DFT results

When the (001) face of NiAl2 [No. 71] (8.0-Å-thick slab) is calculated with LDA, the surface energy σ is 1.8 J/m^2.
When the (11-20) face of TaVC [No. 156] (4.5-Å-thick slab) is calculated with GGA-PBE (remark: doubtful: it includes the strain energy of another functional's geometry), the surface energy σ is 3.4 J/m^2.
We ran GGA-PBEsol on the (001) face of Ru3Co [No. 12] (13.7-Å-thick slab) and found that its surface energy σ is 3.3 J/m^2.
When the (010) face of MgCd2C3N6 [No. 12] (15.5-Å-thick slab) is calculated with SevenNet-0 (machine-learned potential), the surface energy σ is 0.4 J/m^2.
When NbC (Fm-3m) is measured, the mean surface energy is 2.35 J/m². When the (110) face of rock-salt columbium carbide (14.3-Å-thick slab) is calculated with MACE-MPA-0 (machine-learned potential), the surface energy σ is 2.4 J/m^2.
We ran GGA-PBEsol on the (010) face of ordered Ge0.5Si0.5O2 [No. 65] (6.1-Å-thick slab) and found that its surface energy σ is 0.9 J/m^2.
We ran optB88-vdW on the (010) face of La2PtAu [No. 38] (3.9-Å-thick slab) and found that its surface energy σ is 1.3 J/m^2.
We ran LDA on the (100) face of TaW [No. 65] (8.0-Å-thick slab) and found that its surface energy σ is 3.8 J/m^2.
When the (100) face of In3P2As [No. 139] (7.8-Å-thick slab) is calculated with LDA (remark: doubtful: it includes the strain energy of another functional's geometry), the surface energy σ is 0.7 J/m^2.
We ran PW91 on the (110) face of zinc-blende indium monobismuthide (4.8-Å-thick slab) (remark: doubtful: it includes the strain energy of another functional's geometry) and found that its surface energy σ is 0.2 J/m^2.
We ran GGA-PBE on the (010) face of WPtNi [No. 44] (5.6-Å-thick slab) and found that its surface energy σ is 3.1 J/m^2.
Experimentally, the (110) surface of GaAs (F-43m) has a surface energy of 0.86 J/m² (zinc-blende, (110) face). When the (110) face of gallium monoarsenide (14.2-Å-thick slab) is calculated with bond-order (force field), the surface energy σ is 1.1 J/m^2.
When the (110) face of ordered Cs0.5K0.5F [No. 123] (8.6-Å-thick slab) is calculated with PET-MAD-S 1.6+D3(BJ) (machine-learned potential), the surface energy σ is 0.2 J/m^2.
We ran PW91 on the (111) face of Cu3Au-type ZrIr3 (11.5-Å-thick slab) (remark: doubtful: it includes the strain energy of another functional's geometry) and found that its surface energy σ is 2.4 J/m^2.
We ran GGA-PBE on the (100) surface of NaCuO2 [C2/m] (8.6 Å film) and found that its surface energy σ is 0.2 J/m^2.
We ran PET-OMat-S (machine-learned potential) on the (11-20) face of WSiC2 [No. 160] (6.2-Å-thick slab) and found that its surface energy σ is 1.9 J/m^2.
We ran SevenNet-0 (machine-learned potential) on the (100) face of TiMoCo2Si2 [No. 31] (5.4-Å-thick slab) and found that its surface energy σ is 2.2 J/m^2.
We ran LDA on the (11-20) face of ordered Mg0.5Zn0.5O [No. 156] (4.9-Å-thick slab) (remark: doubtful: it includes the strain energy of another functional's geometry) and found that its surface energy σ is 1.5 J/m^2.
When the (11-20) face of ordered Ga0.5Al0.5Sb [No. 156] (6.6-Å-thick slab) is calculated with GGA-PBEsol (remark: doubtful: it includes the strain energy of another functional's geometry), the surface energy σ is 0.6 J/m^2.
When the (100) face of molybdenum digermanide [No. 62] (6.3-Å-thick slab) is calculated with PET-MAD-S 1.6 (machine-learned potential), the surface energy σ is 1.7 J/m^2.
We ran LDA on the (100) surface of HgZnF4 [Cmmm] (14.0 Å film) and found that its surface energy σ is 0.4 J/m^2.
Measurements on Al2O3 (phase not stated) find a mean surface energy of 0.905 J/m² (polycrystal). We ran rigid-ion Morse (force field) on the (001) face of theta-aluminum(III) oxide (16.3-Å-thick slab) and found that its surface energy σ is 2.5 J/m^2.
When the (010) face of Ga3P2As [No. 8] (17.5-Å-thick slab) is calculated with LDA (remark: doubtful: it includes the strain energy of another functional's geometry), the surface energy σ is 0.9 J/m^2.
When the (111) face of elemental ruthenium [No. 225] (8.8-Å-thick slab) is calculated with LDA (remark: doubtful: it includes the strain energy of another functional's geometry), the surface energy σ is 3.0 J/m^2.
When the (100) face of ordered Zr0.25Hf0.75O2 [No. 65] (10.3-Å-thick slab) is calculated with GGA-PBEsol, the surface energy σ is 1.2 J/m^2.
When the (11-20) surface of TaWN2 [P3m1] (9.1 Å film) is calculated with r²SCAN (remark: doubtful: it includes the strain energy of another functional's geometry), the surface energy σ is 1.1 J/m^2.
When the (11-20) face of ordered In0.5Al0.5P0.5Sb0.5 [No. 156] (4.3-Å-thick slab) is calculated with r2SCAN+D3(BJ) (remark: doubtful: it includes the strain energy of another functional's geometry), the surface energy σ is 0.4 J/m^2.
We ran GGA-PBE on the (0001) face of delta-Ni2Al3 [No. 164] (9.8-Å-thick slab) and found that its surface energy σ is 1.7 J/m^2.
As measured, Ni (Fm-3m) has a mean surface energy of 2.28 J/m² (crystal-vapor). When the (110) face of nickel (9.9-Å-thick slab) is calculated with GGA-PBE, the surface energy σ is 2.2 J/m^2.
We ran GGA-PBE on the (11-20) face of Y2Sc2Si3 [No. 187] (9.4-Å-thick slab) (remark: doubtful: it includes the strain energy of another functional's geometry) and found that its surface energy σ is 1.1 J/m^2.
We ran PET-OMat-S (machine-learned potential) on the (010) face of PtNiSi2 [No. 26] (11.6-Å-thick slab) and found that its surface energy σ is 1.8 J/m^2.
When the (100) face of LaRhGe3 [No. 107] (4.4-Å-thick slab) is calculated with r²SCAN, the surface energy σ is 1.1 J/m^2.